PBE0-D3(BJ)//ωB97X-D3(BJ) run on the gas-phase dissociative ionization e⁻ + CFCl2Br → CCl2Br⁺ + F + 2 e⁻ finished: thermodynamic threshold (T = 0 K) = 12.29 eV
ωB97M-V//ωB97X-D3(BJ) run on gas-phase dissociative electron attachment e⁻ + Zr(CH2SiMe3)Cl3 → ZrCl3 + CH2SiMe3⁻ (remark: not checked against measurements) finished: thermodynamic threshold (T = 0 K) = 2.30 eV
B2GP-PLYP-D3(BJ)//ωB97X-D3(BJ) run on gas-phase dissociative ionization e⁻ + SiF2(NEtMe) → SiF2 + NEtMe⁺ (rearranged) + 2 e⁻ (remark: not checked against measurements) finished: thermodynamic threshold (T = 0 K) = 7.25 eV
ωB97M-V//ωB97X-D3(BJ) run on the gas-phase dissociative electron attachment e⁻ + TiF2(OH) → TiF2 + OH⁻ (remark: not checked against measurements) finished: thermodynamic threshold (T = 0 K) = 3.42 eV
ωB97M-V//ωB97X-D3(BJ) run on gas-phase dissociative ionization e⁻ + tBuSH → CH3C(CH2)(CH3)SH⁺ (rearranged) + H + 2 e⁻, parent molecule: tert-butanethiol (remark: not checked against measurements) finished: thermodynamic threshold (T = 0 K) = 10.41 eV
r2SCAN-D4//ωB97X-D3(BJ) run on gas-phase dissociative ionization e⁻ + WO(NMe2)2 → WO(NMe2)⁺ + NMe2 + 2 e⁻ (remark: not checked against measurements; a ground state's spin is unsure) finished: thermodynamic threshold (T = 0 K) = 11.09 eV
B2GP-PLYP-D3(BJ)//ωB97X-D3(BJ) run on the gas-phase ion-pair formation e⁻ + TaI2 → TaI⁺ + I⁻ + e⁻ (remark: not checked against measurements; a ground state's spin is unsure) finished: thermodynamic threshold (T = 0 K) = 8.05 eV
ωB97M-V//ωB97X-D3(BJ) run on gas-phase ion-pair dissociation e⁻ + TiCl2(NH3) → TiCl(NH3)⁺ + Cl⁻ + e⁻ (remark: not checked against measurements) finished: thermodynamic threshold (T = 0 K) = 7.40 eV
CCSD(T)//ωB97X-D3(BJ) run on gas-phase dissociative electron attachment e⁻ + SiF2(SMe) → SiF(SMe) + F⁻ (remark: not checked against measurements) finished: thermodynamic threshold (T = 0 K) = 1.27 eV
PBE0-D3(BJ)//ωB97X-D3(BJ) run on gas-phase dissociative electron attachment e⁻ + WCl5(NCMe) → WCl4(NCMe)⁻ + Cl, NCMe: acetonitrile (remark: not checked against measurements) finished: thermodynamic threshold (T = 0 K) = 0.78 eV
B2GP-PLYP-D3(BJ)//ωB97X-D3(BJ) run on gas-phase ion-pair dissociation e⁻ + SnFBr → SnBr⁺ + F⁻ + e⁻ (remark: not checked against measurements) finished: thermodynamic threshold (T = 0 K) = 8.70 eV
r2SCAN-D4//ωB97X-D3(BJ) run on the gas-phase dissociative ionization e⁻ + IrCp → Ir⁺ + Cp + 2 e⁻ (remark: not checked against measurements; includes a large, rough spin-orbit shift; a ground state's spin is unsure) finished: thermodynamic threshold (T = 0 K) = 11.88 eV
PBE0-D3(BJ)//ωB97X-D3(BJ) run on dissociative (e,2e) reaction of gas-phase GeCl3(NiPr2) leading to neutral GeCl3 and structurally rearranged NiPr2⁺ (remark: not checked against measurements) finished: thermodynamic threshold (T = 0 K) = 8.03 eV
CCSD(T)//ωB97X-D3(BJ) run on gas-phase ion-pair dissociation e⁻ + AsOF → AsF⁺ + O⁻ + e⁻ (remark: not checked against measurements) finished: thermodynamic threshold (T = 0 K) = 13.51 eV
B2GP-PLYP-D3(BJ)//ωB97X-D3(BJ) run on the gas-phase dissociative electron attachment e⁻ + GeF3(NH2) → GeF2(NH2) + F⁻ (remark: not checked against measurements) finished: thermodynamic threshold (T = 0 K) = 2.01 eV
r2SCAN-D4//ωB97X-D3(BJ) run on electron-impact dissociative attachment of AsO2 gas forming AsO and O⁻ (remark: not checked against measurements) finished: thermodynamic threshold (T = 0 K) = 2.43 eV